Computed values

Crystal, Symmetry, System, Functional, Remark, Result
Co(Me-amd)2 adsorbed on Co/Si-terminated CoSi(100) precovered with 6.4 Cl per nm², -, "1.56 nm² cell, Me-amd: N,N'-dimethylacetamidinate", rev-vdW-DF2, -, shortest bond from adsorbate Co to surface Si 2.27 Å; shortest bond from adsorbate Co to surface Co 2.43 Å; shortest bond from adsorbate N to surface Co 1.94 Å; shortest bond from adsorbate N to surface Si 1.87 Å; longest Co-N bond length within the adsorbate 2.10 Å; longest C-N bond length within the adsorbate 1.48 Å
amorphous SiO2 film surface with an areal OH density of 4.1/nm², -, "reaction MoF6 → MoF5* + F* at a full inhibitor layer of butylphosphonic acid (bound by BuPO3H2 + OH* → PC4H10O3* + H2O; 3.4 per nm²), 1.45 nm² surface unit cell", rev-vdW-DF2//r2SCAN+rVV10, not checked against measurements; an unconfirmed saddle; one patch of a glass that a learned potential made; the slab has a lower form, transition-state energy (relative to the separated reactants) 1.21 eV; activation barrier (from the adsorbed state) 1.73 eV
"CF2 on fluorinated m-ZrO2(-111), surface F density 18.0 × 10¹⁴ cm⁻²", -, "non-dissociative adsorption, θ = 0.75 nm⁻²", r2SCAN+rVV10, "the surface is metastable, as it has a lower form", shortest bond from adsorbate C to surface Zr 2.52 Å; largest change in C-F bond length on adsorption -0.028 Å
amorphous ZrSiO4, -, "reaction Si-O + H2O → Si-OH + H-O of one molecule with one Si-O bond, at one 1.58 Å bond picked as typical, with the attacked Si bonded to 4 O, and the leaving O to 1 Si and 1 Zr at an angle of 140° to the bond", r2SCAN+rVV10, "barely checked against measurements; a learned potential made the glass; other bonds change too; probably about 0.2 eV too low, to judge by coupled cluster on molecules; the search is unsure in glasses with a metal; the attacked bond doesn't fully break", transition-state energy (relative to the free gas and the empty glass) 1.06 eV
rutile TiO2 with 2 Ga for Ti and 1 O vacancy in 8 formula units, -, "lowest arrangement found, (110) film at 0% biaxial strain, space group P1, the ideal rutile cell's axes a ≤ b, single domain at 0 K and fixed strain", PBEsol, "the same calculation in r2SCAN+rVV10 missed its lab check; functionals disagree on whether it's polar; for one orientation of the dopants; the cell is polar, so this may be a frozen ferroelectric's response; undoped rutile TiO2 comes out much too soft", "permittivity between fields of ±1 MV/cm (normal to the film) 102; polarization induced by 1 MV/cm (normal to the film, in the stiffer sense) 7.18 μC/cm²; energy density stored at 1 MV/cm (normal to the film, in the stiffer sense) 3.34 J/cm³"
Σ3 (111)[1-10] symmetric tilt grain boundary in CsCl-type NiAl, -, "loading along the GB normal at 0 K, no Poisson relaxation, 32-site bicrystal cell, narrowest dimension 4.0 Å, GB separation 14 Å, cutoff 450 eV, strain from clean bicrystal length L0, σ > 0 in tension", r2SCAN, -, normal stress (at 0% strain) 0.0 GPa; normal stress (at 3% strain) 8.3 GPa; normal stress (at 6% strain) 14.6 GPa; normal stress (at 9% strain) 19.0 GPa; normal stress (at 12% strain) 22.0 GPa; normal stress (at 15% strain) 24.2 GPa
diamond cubic Si, Fd-3m, "Al-Ga pair (Al_Si–Ga_Si), charge -1, spin 1/2, about C3v symmetry, nucleus: Si with 3 Si at 2.34 to 2.36 Å and 1 Ga at 2.37 Å, 2.37 Å from the atom with the most spin, mean of 3 alike", HSE06, -, net spin on the atom (in its Voronoi cell) 0.029 electrons; net s spin on the atom (in its PAW sphere) 0.001 electrons; net p spin on the atom (in its PAW sphere) 0.007 electrons; net d spin on the atom (in its PAW sphere) 0.003 electrons
the reaction CH3C(CH2)C(C)CH2* + O* → CH2C(C)C(CH2)CH2* + OH* on Ru(10-15), -, -, RPBE//rev-vdW-DF2, "the barrier may be too low, as DFT didn't follow the whole path", activation barrier from the separately adsorbed reactants 1.85 eV
InGaZnO4, P2/m, "Re atom occupying a Ga lattice site (Re_Ga), ordered-cation model, ground-state structure for each q", r2SCAN, not checked against measurements, "relaxation volume (charge +3, Fermi level at the valence band top) 16.5 Å³; relaxation volume (charge +3, Fermi level at the conduction band bottom) 26.0 Å³"
wz-ZnO with a cation-site Mg concentration of 33.3%, -, "film orientation (0001), +1% biaxial strain, Zn32Mg16O48 simulation cell, one quasi-random structure", r2SCAN+rVV10, -, volume per cation site 23.62 Å³; c/a ratio 1.558; mean internal parameter u 0.3889; mean in-plane stress (positive if tensile) 2.0 GPa
clean α-Al2O3(0001), -, "surface O atom (bonded to 3 Al, and to Hf of the adsorbate; level with the adsorbate-free surface's top heavy atom; one of 3 alike) beside intact adsorbed HfI4, adsorbed at a surface density of 0.73 × 10¹⁴ per cm²", HSE06 ΔSCF on r2SCAN+rVV10 geometries, "its lab check passed, but had no case like this; at best metastable, as a reacted form is lower", "core-level O 1s binding energy (from the vacuum level of the adsorbate-free surface, calibrated to one measured line) 536.28 eV; core-level O 1s binding-energy shift (relative to the substrate's own line) 1.05 eV"
the gas-phase dissociative electron attachment e⁻ + SiCl2(NMe2) → SiCl(NMe2)⁻ + Cl, -, -, ωB97M-V//ωB97X-D3(BJ), not checked against measurements, thermochemical threshold energy at 0 K 2.44 eV
formation of Mo(CH3O)(OH)Br2 from MoO2Br2 and CH4 via gas-phase addition, -, -, CCSD(T)//ωB97X-D3(BJ), "not checked against measurements; its basis overbinds saddles with such heavy atoms, so the barrier is probably too low", "activation enthalpy at 298 K (from separated reactants, singlet path) 317.5 kJ/mol"
AlN, P6_3mc, "wurtzite, uniaxial tension along [0001], all other stress components relaxed", r2SCAN, -, strain energy (at 15% tensile strain) 237.0 meV/atom; strain energy (at 15.8% tensile strain) 257.1 meV/atom; strain energy (at 17.5% tensile strain) 304.0 meV/atom; strain energy (at 20% tensile strain) 366.3 meV/atom
polar orthorhombic (Pca21) HfO2 with Ti on 12.5% of the cation sites, -, "unstressed, disorder represented by a single Hf28Ti4O64 quasirandom cell", r2SCAN+rVV10, -, mean Born effective charge of Ti 5.23 e; mean Born effective charge of Hf 5.26 e; mean Born effective charge of O -2.63 e
second intermediate in the aqueous cleavage of the Ge-Ge bond of Ge(OH)3-GeH3 (a cluster model of germanium) by F⁻, -, "3 further explicit waters, etchant at 1 mol/L, associative path; at this point: with the bond broken and a new group on the center", B3LYP-D4/C-PCM, -, Ge-Ge distance (bond to the leaving group) 4.223 Å; Ge-F distance (new bond) 1.765 Å; angle between the new bond and the bond to the leaving group 97 degrees
m-HfO2, -, "Ir atom occupying a Hf lattice site (Ir_Hf), total magnetic moment 1 μB for q = -4 and 0 μB for q = -5, metastable configuration at q = -5", HSE06, one charge is never the lowest (negative U); an unsure charge correction; such values missed their lab check, "relaxation energy (charge -4, from the geometry of charge -5) 1.33 eV; Huang Rhys factor (charge -4, from the geometry of charge -5) 54; effective phonon energy (charge -4, along the -4/-5 configuration coordinate) 21 meV; relaxation energy (charge -5, from the geometry of charge -4) 1.23 eV; Huang Rhys factor (charge -5, from the geometry of charge -4) 48; effective phonon energy (charge -5, along the -4/-5 configuration coordinate) 21 meV"
wurtzite-type AlN with In substituting 16.7% of the cations in c-axis-oriented columns, -, Al40In8N48 cell at its equilibrium lattice parameters, HSE06, the same calculation in r2SCAN+rVV10 missed its lab check, electromechanical coupling kt² 6.1 %
hexagonal GaN, -, "B-vacancy pair (B_Ga–V_Ga), charge -3, C1 symmetry, local vibrational mode: the 6th highest of 6 found about its light atoms, in a phonon gap", r2SCAN, "the defect has a further local mode, which wasn't calculated; further local modes may be missing", "share of the mode's kinetic energy (on the defect's B) 0.34; share of the mode's kinetic energy (on an N 1.73 Å from the defect's B) 0.32; share of the mode's kinetic energy (on an N 1.70 Å from the defect's B, the higher in share of 2 such) 0.10; share of the mode's kinetic energy (on an N 1.70 Å from the defect's B, the lower in share of 2 such) 0.07; share of the mode's kinetic energy (on an N 1.51 Å from the defect's B) 0.02; angle of the motion from the c axis (for the defect's B) 30 degrees"
amorphous indium-gallium oxide (1:2 In:Ga), -, "O atom (bonded to 1 In and 2 Ga; 2.72 Å from the defect) at an O vacancy holding two H (charge +2; as one H on metal and a hydroxyl; the missing O was bonded to 4 Ga; nearest metals Ga at 1.8 Å, Ga at 2.0 Å, Ga at 2.2 Å, Ga at 2.2 Å and Ga at 3.3 Å)", LAK on r2SCAN geometries, such values missed their lab check; a learned potential made the glass, quadrupole coupling C_Q of ¹⁷O 4.55 MHz
reaction Rh(cod)(Cp)* + O* → Rh(cyclo[CH2CH2CHCHCH2CHCHCH])(Cp)* + OH* on Rh(111) precovered with 7.6 O per nm², -, "1.57 nm² cell, cod: 1,5-cyclooctadiene", harmonic transition-state theory on rev-vdW-DF2, "this method missed its lab check on clean surfaces' barriers; the layer rearranges into a higher form than its reference, and a lower one may exist; the search may have missed a lower arrangement of the layer; may be too fast, as any rise to the separated fragments isn't counted", "log10 of the forward rate constant in s⁻¹ (200 °C, per site at unit coverages) 6.1; log10 of the forward rate constant in s⁻¹ (300 °C, per site at unit coverages) 7.4; log10 of the forward rate constant in s⁻¹ (400 °C, per site at unit coverages) 8.3"
rhombohedral perovskite LaAlO3, -, "vacancy on the O sublattice (V_O), charge +2, atom: Al with 5 O at 1.77 to 1.86 Å, 2.1 Å from the defect", PBEsol ΔSCF on r2SCAN geometries, "such values missed their lab check, which had only other elements", core-level Al 2p binding-energy shift (relative to the perfect crystal) 0.27 eV
cyclo[C(CH2CH3)CH2CH2CH2CH](ads) on Ni(111), -, -, optB88-vdW//rev-vdW-DF2, the same calculation in rev-vdW-DF2 missed its lab check, adsorption energy (negative if bound) -1.07 eV; formation energy (against CH4(g) and H2(g)) 4.81 eV
polar Pca2₁ HfO2 containing Al on 6.25% of cation sites together with compensating O-site vacancies on 1.56% of O sites, -, "unstressed, disorder represented by a single Hf30Al2O63 quasirandom cell", LDA, not checked against measurements, lattice constant a 5.167 Å; lattice constant b 4.959 Å; lattice constant c 4.987 Å
CH3CH(CH3)N* → CH3C(CH3)N* + H* on the Si-terminated NiSi2(111) surface, -, -, RPBE//rev-vdW-DF2, not checked against measurements, reaction energy (each species adsorbed separately) -0.58 eV
a-InGaZnO (In:Ga:Zn = 10:1:1), -, "O atom (of a hydroxyl; neighbours In at 2.07 Å (which has 6 O), In at 2.26 Å (6 O); H at 0.984 Å; 0.98 Å from the defect) at interstitial H (charge +1; as a hydroxyl; nearest metals Ga at 2.4 Å, In at 2.6 Å, In at 2.9 Å, In at 3.1 Å and In at 3.3 Å), 1 eV smearing, energy calibration from the experimental ZnO peak position", r2SCAN with a full core hole, not checked against measurements; a learned potential made the glass; includes a lasting rearrangement of the glass, peak cross-section of the O K-edge absorption (1st of 2 peaks) 1.05 Mb; peak cross-section of the O K-edge absorption (2nd of 2 peaks) 0.98 Mb
"GaAs (110) surface, bare before adsorption, with 5.9 × 10¹⁴ Cl atoms/cm² adsorbed", -, "removal of one surface atom as GaCl3(g), surface unit cell of 1.35 nm²", rev-vdW-DF2//r2SCAN+rVV10, "not checked against measurements; a rebuilt layer, which a real surface needn't reach; an upper bound", "removal energy (at the easiest site found, with any ligands taken from the surface) 3.41 eV"
gas-phase reaction AlH2(NEt2) → AlH2 + NEt2, -, -, ωB97M-V//PBE0-D3(BJ), not checked against measurements, bond dissociation enthalpy at 298 K 397.9 kJ/mol; Gibbs energy of reaction at 298 K and 1 bar 346 kJ/mol; Gibbs energy of reaction at 500 K and 1 bar 310 kJ/mol; Gibbs energy of reaction at 700 K and 1 bar 276 kJ/mol
bare Cu(111) surface, -, "tetrakis(ethylmethylamido)hafnium adsorbed on a full inhibitor layer of 3-hexyne (bound by hexyne → C6H9* + ½ H2; 2.7 per nm²), 1.48 nm² surface unit cell", optB88-vdW//r2SCAN+rVV10, not checked against measurements, molecular adsorption energy (negative if bound) -1.03 eV
amorphous In-Zn oxide (In:Zn = 1:3), -, "O atom (neighbours Zn at 1.95 Å (which has 4 O), Zn at 2.00 Å (4 O), Zn at 2.02 Å (4 O), Zn at 2.12 Å (3 O); 3.7 Å from the defect) at an O vacancy (charge 0; the missing O was bonded to 2 In and 2 Zn; nearest metals In at 1.4 Å, Zn at 2.1 Å, In at 2.7 Å, Zn at 3.2 Å and Zn at 3.3 Å), 1 eV broadening, energy scale calibrated to ZnO's measured peak", r2SCAN with a full core hole, not checked against measurements; a learned potential made the glass; includes a lasting rearrangement of the glass, peak cross-section of the O K-edge absorption (1st of 2 peaks) 1.02 Mb; peak cross-section of the O K-edge absorption (2nd of 2 peaks) 0.36 Mb
bare C54-TiSi2(001), -, "surface Ti atom (bonded to 6 Si, and to N of the adsorbate; 0.1 Å below the adsorbate-free surface's top heavy atom) beside reacted NO (split into N (on Si and Ti) and O (on Si and Ti)), coverage 0.64 per nm²", r2SCAN+rVV10, "the thin slab distorts; the surface is metastable, as it has a lower form; other products may be lower", shortest bond length Ti-Si 2.53 Å; longest bond length Ti-Si 2.90 Å; bond length Ti-N (to the adsorbate) 2.31 Å
polar Pca2₁ ZrO2 containing La on 6.25% of cation sites together with compensating O-site vacancies on 1.56% of O sites, -, "fully relaxed, one Zr30La2O63 SQS, uniform switching through the tetragonal P4_2/nmc structure", HSE06 on r2SCAN+rVV10 geometries, not checked against measurements, switching barrier 44.4 meV per formula unit